First-principles data

When TiSnSi2O8 (P3) is calculated with MS2 (remark: doubtful: it includes the strain energy of another functional's geometry), the alloy formation enthalpy from the P321 parent compounds TiSiO$_{4}$ and SnSiO$_{4}$ is 3.333 meV/atom.